PBEsol gives KTlAl2Cl8 in Cmmm a volume of 25.5 Å³ per atom. PBEsol predicts that Ba3Zr2TiO9 in P4/mmm has a volume of 14.0 Å³ per atom. PBEsol gives Hf3CN2 in P2_1/m, monoclinic ((001) biaxial strain, ε = -1%) a volume of 11.5 Å³ per atom. PET-OMAD-S (machine-learned potential) predicts that NbTaAl10 in R-3, rhombohedral has a C44 of 98.64 GPa, a Hill-averaged Poisson ratio of 0.186, an isotropic aggregate VP of 6.691 km s⁻¹, a transverse acoustic velocity vT in polycrystalline form of 4.154 km s⁻¹ and a θD from the mean sound velocity of 542.1 K. PBEsol gives CSi3 in P3m1 a volume of 14.4 Å³ per atom. PET-OMat-S (machine-learned potential) gives MoZrN2 in P4/mmm, tetragonal (same cell size and shape as HfZrN2) a C44 of 55.68 GPa, a Hill-averaged Poisson ratio of 0.306, an isotropic aggregate VP of 6.294 km s⁻¹, a transverse acoustic velocity vT in polycrystalline form of 3.328 km s⁻¹ and a θD from the mean sound velocity of 485.2 K. PBE gives Na3Cl2Br in I4/mmm, tetragonal (+3% biaxial strain parallel to (110), zero out-of-plane strain) a calculated band-gap energy of 4.38 eV. rev-vdW-DF2 predicts that orthorhombic GeS in Pnma (+1% uniaxial strain along [010]) has an energy relative to the unstrained structure of 0.214 meV per atom and a uniaxial stress (+ tensile, − compressive) of 0.543 GPa.